Simulation summary

Compound & Space group & Case & Theory & Remark & Result \\
\hline
4H-SiC & P63mc & interstitial C, 4H polytype, charge +1, spin 1/2, about C1 symmetry, nucleus: Si with 4 C at 1.83 to 1.87 Å, 1.83 Å from the atom with the most spin & PBEsol on HSE06 geometries & - & net spin on the atom (in its Voronoi cell) 0.022 electrons \\
gaseous Nb(NMe2) & - & name: (dimethylamido)niobium & ωB97M-V//ωB97X-D3(BJ) & - & change in the cation's energy on relaxing from the neutral's geometry -0.22 eV; change in the anion's energy on relaxing from the neutral's geometry -0.03 eV \\
alpha-alumina & R-3c & C(O), charge 0, spin 1, about C2 symmetry, nucleus: Al with 5 O at 1.83 to 2.06 Å and 1 C at 2.09 Å, 2.09 Å from the atom with the most spin, mean of 2 alike & r2SCAN on HSE06 geometries & the sign means little, as η is near 1 & quadrupole coupling eQVzz/h of ²⁷Al -3.92 MHz \\
Pt6/W(110) & - & most stable of the structures adsorbed flat & r2SCAN+rVV10 & - & shortest Pt-Pt distance within the cluster 2.71 Å; shortest distance to a surface W atom 2.52 Å; net Bader charge on the cluster -4.38 e; net Hirshfeld spin moment on the cluster 0.0 μB; adhesion energy against the free cluster frozen in this shape (positive if bound) 31.41 eV \\